compound & symmetry & system & experiment & theory & remark & result \\
\hline
MgPSeS$_2$ & C2/m & V$_{\mathrm{P}}$ defect, at the chemical potential limit most favorable to the defect & - & r2SCAN+rVV10 with HSE06 band edges & - & energy of formation for net charge +1 with the electron chemical potential at the VBM 0.74 eV; energy of formation for net charge 0 with the electron chemical potential at the VBM 2.69 eV; energy of formation for net charge -1 with the electron chemical potential at the VBM 4.44 eV \\
In$_3$Te$_4$ & R$\bar{3}$m & - & - & r2SCAN+rVV10 & - & D(E$_F$) with spin-orbit interaction 0.18 per eV per atom \\
Bi$_3$Ga$_5$O$_{12}$ & Ia$\bar{3}$d & Sn$_{\mathrm{Bi}}$ defect & - & r2SCAN with HSE06 band edges & - & (+/−) thermodynamic transition level above the valence band edge 2.39 eV; (+/−) thermodynamic transition level below the conduction band edge 2.02 eV \\
LaBi3Se6 & P21/m & Fe on La's site & - & r2SCAN+rVV10 with HSE06 band edges & - & ZPL (e⁻ capture at q = 0) 1.16 eV; E$_{rel}$ (e⁻ capture at q = 0) 0.26 eV; mean energy of the phonons coupled to electron capture by a center of charge 0 18 meV; lower bound on the electron–phonon coupling strength (Huang–Rhys S) for electron capture at defect charge 0 14.6; classical ΔE$_b$ for nonradiative electron capture at charge 0 0.80 eV; emission maximum assuming radiative electron capture by a center of charge 0 0.90 eV \\
HgCdS$_2$ & R3m & (01$\bar{1}$8) face, outermost layer HgCdS$_2$, subsurface HgCdS$_2$, from the bulk band edges & - & r2SCAN+rVV10 & - & ionization potential 5.94 eV \\
β-Ga$_2$O$_3$ & - & (Mg$_{\mathrm{Ga}}$–Cl$_{\mathrm{O}}$) defect complex & - & r2SCAN & - & (+/0) thermodynamic transition level above the valence band edge -0.08 eV \\
cubic spinel ZnIn2O4 & - & Tb substitutional on In, at the allowed chemical potentials that minimize its formation energy & - & r2SCAN with HSE06 band edges & - & energy of formation for net charge 0 with the electron chemical potential at the VBM 0.76 eV \\
C$_2$H$_2$AgClN$_2$S$_2$ & P2$_1$2$_1$2$_1$ & (0 0 1) face, outermost layer H, subsurface N, from the bulk band edges & - & HSE06 & - & ionization potential 6.62 eV \\
chalcopyrite CdSiAs$_2$ & - & V$_{\mathrm{As}}$ defect & - & r2SCAN with HSE06 band edges & - & no. of unpaired electrons for defect charge +1 0.00; no. of unpaired electrons for defect charge 0 1; no. of unpaired electrons for defect charge -1 0.00 \\
Mg4Nb2O9 & P-3c1 & interstitial Mg, in the growth that favours it most & - & r2SCAN with HSE06 band edges & further charges may be stable & E$_{form}$ (E$_F$ at midgap) -0.59 eV \\
Al$_2$O$_3$ & - & interstitial magnesium (Mg$_{\mathrm{i}}$) diffusion, θ-phase, doubly positive & - & CCSD(T) embedded in RPA+ & this method missed its lab check & migration barrier along [0 1 0] 0.52 eV \\
InP & - & magnesium–vacancy pair moving on the indium sublattice, zinc-blende, net charge -4 & - & RPA+ on r2SCAN's orbitals & The guest and the vacancy have formal charges of one sign, so they may repel, and be kept together only by the definition; In r2SCAN a form with the empty site further from the guest, or the host further rearranged, lies up to 0.2 eV below the lowest compact form; this method missed its lab check & migration energy for three-dimensional diffusion 1.62 eV \\
SrSnTeO$_6$ & P312 & F$_{\mathrm{O}}$ defect & - & r2SCAN with HSE06 band edges & - & zero-phonon line (ZPL) for hole capture at q = 0 3.48 eV; Franck–Condon shift for hole capture at charge 0 1.68 eV; avg. phonon energy (h⁺ capture at q = 0) 55 meV; Huang–Rhys factor (lower bound) for hole capture in the 0 charge state 30.4; classical hole capture barrier from the configuration coordinate diagram (initial charge 0) 0.48 eV; emission maximum assuming radiative hole capture by a center of charge 0 1.80 eV \\
CdZnTe$_2$ & P$\bar{4}$m2 & Te$_{\mathrm{Cd}}$ defect & - & r2SCAN+rVV10 with HSE06 band edges & - & full width at half maximum of the emission band at 300 K for hole capture at charge -1 0.45 eV \\
ZnTi(BO$_3$)$_2$ & P2$_1$/c & H$_{\mathrm{i}}$ defect & - & r2SCAN with HSE06 band edges & further charges may be stable & full width at half maximum of the emission band at 300 K for hole capture at charge 0 0.70 eV \\
Ge3Si13 & P1 & (-211) surface, ending in GeSi7 over Ge2Si6, from the bulk band edges & - & HSE06 & - & ionization potential 5.34 eV \\
TeO3 & R-3c & O vacancy & - & HSE06 & - & (−/2−) thermodynamic transition level above the valence band edge 2.77 eV; (−/2−) thermodynamic transition level below the conduction band edge 0.16 eV \\
Zr3SiO8 & I-42m & (112) surface, ending in 3 O over O and Zr3Si, from the bulk band edges & - & r2SCAN & - & ionization potential 8.40 eV \\
Gd2OSe2 & Pnma & (100) surface, ending in Se over Gd & - & r2SCAN & - & Se surface-atom displacement along the outward normal, referenced to the slab center 0.01 Å \\
Sr$_2$ZnP$_2$ & Cmc2$_1$ & Cr$_{\mathrm{Zn}}$ defect, at the chemical potential limit most favorable to the defect & - & r2SCAN+rVV10 with HSE06 band edges & - & E$_{form}$ (E$_F$ at midgap) 0.45 eV \\
CrVO4-type TiPO4 & Cmcm & (010) surface, ending in P over 2 O and 2 O & - & r2SCAN+U & - & theoretical energy gap at the surface 1.03 eV \\
MgTiIrAl & F-43m & (110) surface, ending in MgTiIrAl over MgTiIrAl, from the bulk band edges & - & r2SCAN & - & ionization potential 4.24 eV \\
AgCuCdGeSe$_4$ & I$\bar{4}$ & Sr$_{\mathrm{Ag}}$ defect & - & r2SCAN+rVV10 with HSE06 band edges & further charges may be stable & (+/0) thermodynamic transition level above the valence band edge 0.81 eV; (+/0) thermodynamic transition level below the conduction band edge 0.01 eV \\
Y$_3$Al$_5$O$_{12}$ & Ia$\bar{3}$d & interstitial chlorine (Cl$_{\mathrm{i}}$) diffusion, garnet, singly positive & - & HSE06 & - & migration barrier in all three dimensions 1.22 eV \\
cadmoselite (CdSe) & - & (21$\bar{3}$0) face, outermost layer CdSe, subsurface CdSe, from the bulk band edges & CdSe (hexagonal, P63mc): electron affinity 4.95 eV & r2SCAN+rVV10 & - & electron affinity (EA) 4.90 eV \\
InSb2Se3 & P-3m1 & (0001) surface, ending in Se over In & - & r2SCAN+rVV10 & - & Se surface-atom displacement along the outward normal, referenced to the slab center 0.00 Å \\
Zr$_6$CO & R32 & (0001) face, outermost layer O, subsurface 3 Zr and, on the other side, outermost layer 3 Zr, subsurface C, 3 Zr and C & - & r2SCAN & - & average surface energy 1.80 J m-2; average isotropic surface stress (positive = tensile) 0.8 N/m \\
NiAs-type CrTe & - & (10$\bar{1}$2) face, outermost layer Te, subsurface 2 Cr & - & r2SCAN & - & Te surface-atom displacement along the outward normal, referenced to the slab center -0.06 Å \\
α-PbO2-type SnO$_2$ & - & H$_{\mathrm{i}}$ defect, at the chemical potential limit most favorable to the defect & - & r2SCAN with HSE06 band edges & - & E$_{form}$ (E$_F$ at midgap) -0.90 eV \\
åkermanite-type Ba$_2$CoGe$_2$O$_7$ & - & - & - & r2SCAN+U & - & ΔH$_f$ -2.38 eV/atom \\
K$_3$Cd$_2$SbO$_6$ & C2/m & V$_{\mathrm{Cd}}$ defect, at the chemical potential limit most favorable to the defect & - & r2SCAN with HSE06 band edges & - & energy of formation for net charge +1 with the electron chemical potential at the VBM 3.33 eV; energy of formation for net charge -1 with the electron chemical potential at the VBM 4.63 eV; energy of formation for net charge -2 with the electron chemical potential at the VBM 6.15 eV \\
Sc$_{0.9}$In$_{0.1}$NbO$_4$ & P2/c & random alloy & - & HSE06 & - & theoretical energy gap 5.14 eV \\